Calculated properties

β-phase Ga2O3(-201) with an amorphous Al2O3 overlayer, O atom (bonded to 2 Al at 1.77 to 1.78 Å and 1 Ga at 1.91 Å; 1.2 Å into the amorphous Al2O3 from the interface) in a stack | r2SCAN ΔSCF on HSE06 geometries (remark: atoms' shifts narrowly missed their lab check; one small model of the interface; the glass has partly ordered; includes this model's interface dipole) | shift in the oxygen 1s binding energy from its average in the interior of the beta-Ga2O3 0.50 eV
IrAl intermetallic (Pm-3m, no. 221), N_i diffusion | PBEsol on rescaled r2SCAN geometries (remark: not checked against measurements; the real crystal is probably full of vacancies, unlike this ideal one) | migration energy for three-dimensional diffusion excluding zero-point energy 0.57 eV | migration energy Em for three-dimensional diffusion including r2SCAN ZPE 0.56 eV
Si(100)-(2×1):H,OH with one of each on every dimer and all OH along the same edge of the row, C atom (in C2H4O; bonded to H, O and C, and to Si of the surface) of reacted MeCHO (inserted into a surface Si-Si bond), at a coverage of 0.85/nm² | HSE06 ΔSCF on r2SCAN+rVV10 geometries (remark: other products may be lower) | binding energy Eb of the carbon 1s level with respect to the vacuum level of the surface without adsorbates (calibrated to one measured line) 290.28 eV
4H-SiC, scandium atom occupying a silicon lattice site (Sc_Si), 1×10²⁰ cm⁻³ defects of charge -1 on quasi-cubic Si sites of the 4H lattice, mean over crystal directions, ignoring scattering by free carriers | HSE06 (partly with r2SCAN force constants) + T-matrix and Boltzmann transport (remark: the same calculation in r2SCAN missed its lab check on dopants that give free carriers; the defect's scattering is probably a little low; from a small supercell, whose images affect the defect strongly) | phononic thermal conductivity kph at 200 K 382 W/m-K | phononic thermal conductivity kph at 400 K 161 W/m-K | phononic thermal conductivity kph at 600 K 108 W/m-K
sapphire (Al2O3), calcium atom occupying an aluminum lattice site (Ca_Al), total magnetic moment 1 μB for q = 0 and 0 μB for q = -1 | HSE06 hybrid DFT (remark: such values missed their lab check) | effective phonon energy at charge 0, 0/-1 configuration coordinate 53 meV | lattice relaxation energy in charge state -1, starting from the relaxed structure of charge state 0 1.69 eV | HR factor, q = -1, starting at the q = 0 geometry 24 | effective phonon energy at charge -1, 0/-1 configuration coordinate 63 meV | emission FWHM at 0 K for electron capture in charge state 0 0.86 eV
lanthanum-doped wurtzite AlN (33.3% of cation sites), (0001) layer biaxially strained by 0%, one Al32La16N48 quasirandom cell, no configurational averaging | r2SCAN meta-GGA (remark: the same calculation in r2SCAN+rVV10 missed its lab check) | ordinary component of the high-frequency dielectric tensor, E ⊥ c 5.97 | high-frequency dielectric constant parallel to the c axis 5.95
N2H4 on clean amorphous InGaZnO4, molecular adsorption, coverage 0.86 nm⁻² | rev-vdW-DF2//r2SCAN+rVV10 (remark: not checked against measurements; one small patch, and a learned potential made the glass) | electronic adsorption energy ΔE_ads, exothermic negative -1.92 eV
gas-phase ligand exchange Zn(CH3)2 + Zn(C2H5)2 → Zn(C2H5)(CH3) + Zn(C2H5)(CH3) | transition-state theory with Eckart tunneling on r2SCAN-D4//ωB97X-D3(BJ) (remark: not checked against measurements) | log10 rate constant (cm3 molecule-1 s-1, 100 °C, high-P limit) -15.8 | log10 rate constant (cm3 molecule-1 s-1, 200 °C, high-P limit) -15.6 | log10 rate constant (cm3 molecule-1 s-1, 300 °C, high-P limit) -15.4 | log10 rate constant (cm3 molecule-1 s-1, 400 °C, high-P limit) -15.2
Pca2₁ HfO2 with Lu on 12.5% and Ta on 12.5% of the cation sites, 0 GPa, one Hf24Lu4Ta4O64 quasirandom supercell, lowest of the unconstrained ferroelectric switching paths found, 32 formula units | DFT-LDA (remark: not checked against measurements) | polarisation switching barrier 51.2 meV per formula unit
gas-phase reaction BH2N(C(CH3)(NCH(CH3)2))(CH(CH3)2) → BH2N(C(CH3)(NCHCH3))(CH(CH3)2) + CH3 | rev-vdW-DF2//PBE0-D3(BJ) (remark: not checked against measurements) | heat of reaction, ΔH, at 298 K 301.0 kJ mol⁻¹
gas-phase reaction Hf(OMe)4(AsH3) → Hf(OMe)4 + AsH3 | PBE0-D3(BJ) (remark: not checked against measurements) | BDE at 298 K 11.3 kJ mol⁻¹ | entropy change of the reaction at 298 K and 1 bar 107 J/(mol K)
Ga2O3 (amorphous), O atom (bonded to 4 Ga at 1.82 to 2.28 Å), quenched structure 2, no defects | LAK on r2SCAN geometries (remark: such values missed their lab check; a learned potential made the glass) | C_Q (e²qQ/h) of ¹⁷O 2.44 MHz
electron-induced dipolar dissociation of gaseous (CF3)2CHOH into H⁻ and rearranged CF3CH(O)CF3⁺, parent molecule: hexafluoroisopropanol | PBE0-D3(BJ)//ωB97X-D3(BJ) (remark: not checked against measurements) | thermochemical threshold Eth(0 K) 12.07 eV
dissociation of adsorbed SiH3 into adsorbed SiH2 and H on the Co/Si-terminated CoSi2(110) surface | rev-vdW-DF2 | length of the breaking Si-H bond in the transition state 2.33 Å | magnitude of the TS imaginary frequency with the slab atoms held fixed 436 cm-1 | q_ads(TS), net Bader charge 0.02 e | ZPE(TS) − ZPE(reactant state) -0.07 eV
reaction Mo((CH3)3CN)2(N(CH3)2)2* → Mo((CH3)3CN)2(CH3NCH2)(N(CH3)2)* + H* on Mo(110) precovered with 1.1 (CH3)3CN per nm², surface cell area 1.75 nm² | r2SCAN+rVV10//rev-vdW-DF2 (remark: the same calculation in rev-vdW-DF2 missed its lab check on clean surfaces' barriers) | transition-state energy relative to the gas-phase reactant -4.44 eV | TS energy shift, covered minus clean surface, gas-referenced 0.39 eV
the 180° domain wall on (10-10) in wurtzite MgTe, the zigzag inversion boundary IDB* | r2SCAN meta-GGA (remark: not checked against measurements) | domain wall formation energy per unit area 65.2 mJ/m² | Peierls energy barrier for one-step translation of the whole domain wall 160.2 mJ/m² | ΔP between the adjacent domains 86.9 μC/cm2